CH2NH* → CH2N* + H* on N/Ti-terminated TiN(100) by optB88-vdW//rev-vdW-DF2 (remark: not checked against measurements) -> ΔE of reaction with adsorbates at infinite separation 0.59 eV